Computed values

We ran r2SCAN meta-GGA on the cadmium mercury zinc sulfide Cd2HgZnS4 (Pm, monoclinic) (+1.5% (001) biaxial strain) and found that its hole mass (harmonic mean over directions) is 0.386 m_e, its energy relative to the unstrained cell is 2.839 meV/atom and its mean in-plane stress, positive in tension is 1.327 GPa.
When the gallium selenide GaSe (P63/mmc, hexagonal) is calculated with RPA@r2SCAN, the energy relative to the I4/mmm structure is 181.3 meV/atom.
When S7SeSn3Ti (R3m, rhombohedral) (uniaxially strained by +1% along [0001]) is calculated with B1WC, the calculated band gap is 1.34 eV.
We ran DFT (PBEsol) on Ge2SnTe4 (C2/m, monoclinic) and found that its formation energy is -0.09 eV per atom.
When CaCuBi (P63/mmc) is calculated with HSE06 hybrid DFT (remark: doubtful: it includes the strain energy of another functional's geometry), the formation energy is -0.61 eV per atom.
When F4Xe (I4/m, tetragonal) is calculated with mBJ, the calculated band gap is 5.36 eV.
We ran DFT-LDA on SrNiMnGe2 (I-4m2) (-1.5% biaxial strain in the (110) plane) and found that its net magnetic moment is 0.41 μB per atom.
We ran GLLB-SC on C4H5IN2O (P-1, triclinic) (pressurized to 8 GPa) and found that its mean electron effective mass is 2.07 electron masses.